Compound & Space group & Method & Cell volume per atom [Å3/atom] \\
\hline
Hf3Rh6Zn2Ga & Immm, No. 71 & PBEsol & 15 \\